First-principles data

[r²SCAN] RbCaRu4SiAs3 (I4/mmm): net magnetization = 0.00 μB per atom